According to DFT-PBEsol, the (100) facet of BaO3Sn2 (space group Imma) (9.2 Å film) has a γ_surf of 0.71 J/m^2.
At the DFT-PBEsol level, the (100) facet of GeHgTe4Tl2 (space group I-42m) (12.5 Å film) shows a γ_surf of 0.19 J/m^2.
According to PET-OMat-S (machine-learned potential), the (010) facet of CdGe2Na6 (space group C2/m) (7.8 Å film) has a γ_surf of 0.39 J/m^2.
At the MEAM (force field) level, the (311) facet of Cu3Au-type Pt3Ti (5.9 Å film) shows a γ_surf of 2.71 J/m^2.
According to DFT-HSE06, the (100) facet of Bi2CoLa4 (space group I4/mmm) (5.0 Å film) (remark: doubtful: it includes the strain energy of another functional's geometry) has a γ_surf of 0.67 J/m^2.
According to HSE03, the (100) facet of NiSn4 (space group P4/nbm) (9.4 Å film) (remark: doubtful: it includes the strain energy of another functional's geometry) has a γ_surf of 0.64 J/m^2.
At the DFT-r2SCAN level, the (0001) facet of Hf3Mg3Zr (space group P63/m) (9.9 Å film) shows a γ_surf of 1.37 J/m^2.
According to r2SCAN+SOC, the (001) facet of SiTaV (space group Pnma) (3.9 Å film) (remark: doubtful: it includes the strain energy of another functional's geometry) has a γ_surf of 2.97 J/m^2.
According to r2SCAN+D3(BJ), the (100) facet of Al3Ga2O8 (space group C2/m) (9.0 Å film) has a γ_surf of 1.40 J/m^2.
According to DFT-HSE06, the (0001) surface of CdO (space group P63/mmc) (11.8 Å film) has a γ_surf of 0.49 J/m^2. Experiment gives CdO (Fm-3m) a mean surface energy of 0.5 J/m² (rough surface enthalpy from heat of dissolution of powder, heat of solution calorimetry).
At the HISS+SOC level, the (010) facet of Be2Te3Zn (space group Cc) (12.2 Å film) (remark: doubtful: it includes the strain energy of another functional's geometry) shows a γ_surf of 0.39 J/m^2.
At the MACE-MPA-0 (machine-learned potential) level, the (010) surface of W2Si3Ge (space group Amm2) (9.1 Å film) shows a γ_surf of 1.73 J/m^2.
At the optB88-vdW level, the (001) facet of Nb2Ti (space group I4/mmm) (9.6 Å film) (remark: doubtful: it includes the strain energy of another functional's geometry) shows a γ_surf of 2.54 J/m^2.
At the DFT-HSE06 level, the (10-11) facet of Ga4Mn3 (space group R-3m) (7.1 Å film) (remark: doubtful: it includes the strain energy of another functional's geometry) shows a γ_surf of 0.65 J/m^2.
At the r2SCAN+SOC level, the (001) surface of WMo2Si6 (space group Fmmm) (13.6 Å film) shows a γ_surf of 2.29 J/m^2.
At the PET-MAD-S 1.6 (machine-learned potential) level, the (100) facet of Cs3I5Rb2 (space group C2/m) (7.6 Å film) shows a γ_surf of 0.26 J/m^2.